Computed values

Formula; Case; Method; Remark; Indium-115 quadrupolar coupling C_Q [MHz]
amorphous In-Zn-O with In:Zn = 5:1; In atom (bonded to 5 O at 2.02 to 2.23 Å), non-defective cell, melt-quench realization 6; LAK on r2SCAN geometries; "such values missed their lab check, which had only other elements; a learned potential made the glass"; 164